DFT results

Formula, Method, Result
"Sb impurity in strained Si(001) under H (ε = +1%, Δμ_H = −0.04 eV)", r2SCAN, E_surf 0.301 J/m2; average surface stress 0.250 N/m; distance in Δμ to the closest phase boundary 0.14 eV; energy change upon segregation ΔE_seg -1.09 eV
"Ge impurity in strained Si(001) under I (ε = +2%, Δμ_I = −0.45 eV)", LDA, E_surf 0.607 J/m2; chemical potential Δμ at clearing -1.23 eV; average surface stress -0.0816 N/m; distance in Δμ to the closest phase boundary 0.73 eV; energy change upon segregation ΔE_seg -0.0380 eV